| compound | system | theory | remark | d_min(Ga_ads···H_surf), nonbonded [angstrom] |
|---|---|---|---|---|
| GaEt3 adsorbed on θ-TaN(0001), with a full layer of NH in the places of the next N | coverage 1.12 per nm², intact | r²SCAN+rVV10 | an idealized termination | 2.82 |